## amorphous In-Zn mixed oxide with a molar In-to-Zn ratio of 1:5, O atom (bonded to 4 Zn; 3.58 Å from the defect) at interstitial H (charge -1; as a hydroxyl; nearest metals Zn at 2.4 Å, Zn at 2.5 Å, Zn at 2.7 Å, Zn at 2.8 Å and In at 2.8 Å)
LAK on r2SCAN geometries results
remark: such values missed their lab check; a learned potential made the glass; it may ionize in a larger cell; metals trap two of the electrons, and in HSE06 such forms are almost never as stable as charge +1; includes a lasting rearrangement of the glass
quadrupole coupling C_Q of ¹⁷O: 3.56 MHz

## InGaZnO$_4$ quenched into the amorphous state at 3 K ps⁻¹, O atom (bonded to 1 Ga and 2 Zn at 1.90 to 1.96 Å), defect-free, quenched sample 6
r2SCAN results
remark: such values missed their lab check; a learned potential made the glass
quadrupole coupling C_Q of ¹⁷O: 4.76 MHz
field-gradient asymmetry η: 0.45

## amorphous phase of In-Ga-Zn-O with 10:1:1 cation stoichiometry, O atom (bonded to 2 In and 1 Zn; 3.14 Å from the defect) at an O vacancy holding two H (charge 0; as two H on metals; the missing O was bonded to 3 In and 1 Ga; nearest metals Ga at 1.8 Å, In at 2.3 Å, In at 2.4 Å, In at 2.5 Å and In at 3.6 Å)
LAK on r2SCAN geometries results
remark: such values missed their lab check; a learned potential made the glass; includes a lasting rearrangement of the glass
quadrupole coupling C_Q of ¹⁷O: 4.22 MHz

## In$_2$O$_3$ with an amorphous structure, O atom (bonded to 4 In; 3.14 Å from the defect) at an O vacancy with one H 2.1 Å away (charge -1; as H on metal; the missing O was bonded to 3 In; the metals nearest to the vacant site are In at 1.6 Å, In at 1.8 Å, In at 2.1 Å, In at 3.6 Å and In at 3.8 Å)
r2SCAN results
remark: such values missed their lab check; a learned potential made the glass; it may ionize in a larger cell; metals trap two of the electrons, and in HSE06 such forms are almost never as stable as charge +1
quadrupole coupling C_Q of ¹⁷O: -3.49 MHz
field-gradient asymmetry η: 0.46

## amorphous In-Ga-Zn oxide (In:Ga:Zn = 4:1:1), O atom (bonded to 1 In, 1 Ga and 2 Zn; 2.76 Å from the defect) at an O vacancy holding one H (charge -1; as H on metal; the missing O was bonded to 2 In, 1 Ga and 1 Zn; nearest metals In at 1.7 Å, Ga at 1.8 Å, Zn at 2.3 Å, In at 2.5 Å and Zn at 3.8 Å)
LAK on r2SCAN geometries results
remark: such values missed their lab check; a learned potential made the glass; metals trap two of the electrons, and in HSE06 such forms are almost never as stable as charge +1
quadrupole coupling C_Q of ¹⁷O: 3.07 MHz

## amorphous In-Ga-Zn oxide (In:Ga:Zn = 5:1:3), O atom (bonded to 3 In and 1 Zn; 1.86 Å from the defect) at an O vacancy (charge +2; the missing O was bonded to 2 In and 2 Zn; nearest metals In at 2.1 Å, Zn at 2.4 Å, In at 2.6 Å, Zn at 2.8 Å and Zn at 2.8 Å)
LAK on r2SCAN geometries results
remark: such values missed their lab check; a learned potential made the glass; includes a lasting rearrangement of the glass
quadrupole coupling C_Q of ¹⁷O: 2.58 MHz

## amorphous Ga2O3, O atom (bonded to 4 Ga; to 3 Ga without the defect; 3.95 Å from the defect) at interstitial H (charge +1; as a hydroxyl; nearest metals Ga at 2.3 Å, Ga at 2.4 Å, Ga at 2.4 Å, Ga at 2.5 Å and Ga at 2.9 Å)
r2SCAN results
remark: such values missed their lab check; a learned potential made the glass
quadrupole coupling C_Q of ¹⁷O: 1.89 MHz
field-gradient asymmetry η: 0.49

## amorphous In-Zn mixed oxide with a molar In-to-Zn ratio of 1:3, O atom (bonded to 4 Zn; 3.40 Å from the defect) at an O vacancy (charge 0; the missing O was bonded to 2 In and 2 Zn; nearest metals Zn at 1.8 Å, In at 2.2 Å, In at 2.2 Å, Zn at 2.4 Å and Zn at 3.1 Å)
r2SCAN results
remark: such values missed their lab check; a learned potential made the glass; it may ionize in a larger cell
quadrupole coupling C_Q of ¹⁷O: -2.64 MHz
field-gradient asymmetry η: 0.52